Computed values

PBEsol on rescaled r2SCAN geometries gives a pair of H atoms occupying interstitial sites in aluminum (#225) (108-site supercell) (remark: not checked against measurements; takes r2SCAN's k-mesh correction, which is too large for this functional; only an order of magnitude, with no vibrational entropy) a log₁₀ K_pair at 100 °C (dilute-limit equilibrium ratio of pair concentration to the product of isolated-solute concentrations, all per host atom) of 1.1 and a log₁₀ K_pair at 400 °C (dilute-limit equilibrium ratio of pair concentration to the product of isolated-solute concentrations, all per host atom) of 0.7. PBEsol on rescaled r2SCAN geometries gives the C-Cl pair (interstitial C and Cl on Cu's site) in Cu (Fm-3m) (108-site supercell) (remark: not checked against measurements; only an order of magnitude, with no vibrational entropy) a log₁₀ K_pair at 100 °C (dilute-limit equilibrium ratio of pair concentration to the product of isolated-solute concentrations, all per host atom) of 3.4 and a log₁₀ K_pair at 400 °C (dilute-limit equilibrium ratio of pair concentration to the product of isolated-solute concentrations, all per host atom) of 2.3. DFT (r2SCAN) gives interstitial C paired with Cu substituting for Ir in iridium (#225) (108-site supercell) (remark: not checked against measurements; only an order of magnitude, with no vibrational entropy) a log₁₀ K_pair at 100 °C (dilute-limit equilibrium ratio of pair concentration to the product of isolated-solute concentrations, all per host atom) of 6.6 and a log₁₀ K_pair at 400 °C (dilute-limit equilibrium ratio of pair concentration to the product of isolated-solute concentrations, all per host atom) of 4.0.